Simulation summary

formula; space group; system; functional; remark; result
BaCaTi2O6; P4/mmm, tetragonal; uniaxial strain ε = +0.8% along [110]; GGA-PBE; doubtful; hole mass (harmonic mean over directions) 1.231 m_e
InSc3O6; Cm, monoclinic; +3.6% isotropic strain within the (010) plane; GGA-PBE; -; volume 13.3 Å³ per atom
LiBeAs; P4/nmm, tetragonal; +2.25% isotropic strain within the (110) plane; PBE+D3; doubtful; lowest optical phonon at the zone centre (negative if imaginary) 107.8 cm⁻¹
Ge7Sn; P3m1; +1.5% biaxial strain in the (0001) plane; GFN1-xTB (tight binding); -; volume 25.7 Å³ per atom